orthorhombic Au2 S3 Sn1 [#36]
functional: r2SCAN+rVV10 shifted to the HSE06 gap
refractive index at long wavelengths: 2.60
electronic permittivity: 6.78
refractive index at 589 nm: 2.84
birefringence at long wavelengths: 0.241
birefringence at 589 nm: 0.226
onset of direct absorption at 1 per μm: 2.51 eV

monoclinic O2 Sc1 [#12]
functional: r2SCAN shifted to the HSE06 gap
refractive index at long wavelengths: 2.01
electronic permittivity: 4.06
refractive index at 589 nm: 2.05
birefringence at long wavelengths: 0.172
birefringence at 589 nm: 0.183
Abbe number: 41

cubic Ag3 Cd4 Cs1 F12 [#204]
functional: r2SCAN shifted to the HSE06 gap
refractive index at long wavelengths: 1.62
electronic permittivity: 2.61
refractive index at 589 nm: 1.63
Abbe number: 46
onset of direct absorption at 1 per μm: 4.17 eV
computed onset above band gap: 1.08 eV

triclinic Cl1 S3 Te2 [#2]
functional: r2SCAN+rVV10 shifted to the HSE06 gap
refractive index at long wavelengths: 3.02
electronic permittivity: 9.09
refractive index at 589 nm: 4.26
birefringence at long wavelengths: 0.541
birefringence at 589 nm: 2.292
onset of direct absorption at 1 per μm: 1.84 eV

monoclinic Se6 Tl2 Y2 Zr1 [#12]
functional: r2SCAN+rVV10 shifted to the HSE06 gap
refractive index at long wavelengths: 2.73
electronic permittivity: 7.46
refractive index at 589 nm: 3.15
birefringence at long wavelengths: 0.068
birefringence at 589 nm: 0.257
onset of direct absorption at 1 per μm: 2.22 eV

orthorhombic C6H2Br2N2O [#19]
functional: r2SCAN+rVV10 shifted to the HSE06 gap
refractive index at long wavelengths: 1.96
electronic permittivity: 3.86
refractive index at 589 nm: 2.11
birefringence at long wavelengths: 0.361
birefringence at 589 nm: 0.508
Abbe number: 5.1

monoclinic Np1 O8 P2 Rb1 [#12]
functional: r2SCAN shifted to the HSE06 gap
refractive index at long wavelengths: 1.72
electronic permittivity: 2.95
refractive index at 589 nm: 1.76
birefringence at long wavelengths: 0.046
birefringence at 589 nm: 0.059
Abbe number: 19

monoclinic F7 Fe5 O3 [#5]
functional: r2SCAN+U shifted to the HSE06 gap
refractive index at long wavelengths: 1.92
electronic permittivity: 3.70
refractive index at 589 nm: 2.00
birefringence at long wavelengths: 0.272
birefringence at 589 nm: 0.252
onset of direct absorption at 1 per μm: 1.51 eV